WMo₂AlN₄ (Cm), +2.25% equibiaxial strain in (001)
functional: PBE
unit-cell parameter a: 12.60 Å
cell length b: 3.156 Å
c-axis lattice parameter: 5.777 Å
theoretical density: 7.379 g/cm3
average distance from each atom to its closest neighbor: 1.949 Å
shortest bond length from Mo to its first coordination sphere: 1.999 Å